Computed values

DFT (PBEsol) run on Cu4Zn2HfTiSe8 (C2, #5) finished: volume = 22.0 A^3/atom
MACE-MPA-0 (machine-learned potential) run on ScGaAl2O6 (Cm, #8) finished: volume = 11.0 A^3/atom
DFT (PBE) run on AuCuIn8 (C222, #21) finished: volume = 24.8 A^3/atom
SevenNet-l3i5 (machine-learned potential) run on HgZnSSe (P3m1, #156) finished: volume = 25.3 A^3/atom